Computed values

When Al5P2AsSb2 [Cc, #9] is calculated with PET-OMAD-S (machine-learned potential), the shear modulus (VRH average) is 34.44 GPa, the E_Hill is 87.73 GPa, the highest phonon frequency at q = 0 for the cell used in the calculation is 408.9 cm^-1, the total-energy difference E − E(ordered Imm2) is -2.649 meV atom⁻¹, the Poisson's ratio (Voigt–Reuss–Hill average) is 0.274 and the Vickers hardness predicted by an empirical model is 5.200 GPa. We ran PET-OMat-S (machine-learned potential) on Zr4Sn4CN [C2/m, #12] and found that its shear modulus (VRH average) is 37.64 GPa, its E_Hill is 99.58 GPa, its Poisson's ratio (Voigt–Reuss–Hill average) is 0.323, its polycrystalline longitudinal sound velocity is 4.435 km/s, its transverse sound velocity vt of the polycrystalline aggregate is 2.269 km/s and its ΘD (elastic) is 280.4 K. When ZnSnS2 [P3m1, #156] is calculated with r²SCAN+D3(BJ), the shear modulus (VRH average) is 19.98 GPa, the E_Hill is 49.81 GPa, the C11 is 89.86 GPa, the C12 is 35.72 GPa and the C13 is 9.91 GPa. When RuLaSi2 [Cmcm, #63] is calculated with SevenNet-0 (machine-learned potential), the shear modulus (VRH average) is 36.37 GPa, the E_Hill is 97.55 GPa, the Poisson's ratio (Voigt–Reuss–Hill average) is 0.341, the polycrystalline longitudinal sound velocity is 4.848 km/s, the transverse sound velocity vt of the polycrystalline aggregate is 2.380 km/s and the ΘD (elastic) is 297.4 K.